Computed values

Task: estimate the PBEsol result for a (22-41) slab of Zr3O (P6/mmm).
Answer: work function 3.15 eV

Q: What does r2SCAN give for NaLaV2O5F (Pmma)?
A: The calculated E_g is 0.00 eV.

Task: estimate the G0W0@r2SCAN result for rhombohedral caesium germanium bromide (R3m).
Answer: offset of the lowest direct bandgap above the fundamental bandgap in one-shot GW before excitonic corrections 0.00 eV

Q: What does r2SCAN give for ScTi3Co3Pd9 (R-3m) (remark: the magnetic order is undecided)?
A: The net magnetization is 0.19 μB per atom.

Task: estimate the r2SCAN result for VCoPd5Te2 (I4mm).
Answer: enthalpy of formation -0.25 eV atom⁻¹

Task: estimate the PBEsol result for TiV4As3 (Pnma).
Answer: shear elastic modulus 70 GPa and elastic modulus (E) 185 GPa

Task: estimate the r2SCAN+rVV10 result for BiInSe2 (R-3m).
Answer: ρ 7.13 g/cm^3, decomposition energy (negative if stable) 90 meV atom⁻¹, cohesion energy 3.08 eV atom⁻¹ and density of states at the Fermi energy 0.03 per eV per atom

Q: What does r2SCAN give for SrZr3CS5 (Amm2)?
A: The V/N is 20.4 A^3/atom.

Task: estimate the r2SCAN result for Gd4O5 (I4cm).
Answer: V/N 17.6 A^3/atom

Q: What does r2SCAN give for La6Gd2O11 (P6_3mc)?
A: The V/N is 17.4 A^3/atom.

Task: estimate the r2SCAN+U result for CoAlCrO4 (Imma).
Answer: ρ 4.81 g/cm^3 and decomposition energy (negative if stable) 0 meV atom⁻¹

Q: What does r2SCAN give for Sr2ZnGeS5 (Pbca)?
A: The ρ is 3.57 g/cm^3, the decomposition energy (negative if stable) is 81 meV atom⁻¹ and the cohesion energy is 4.04 eV atom⁻¹.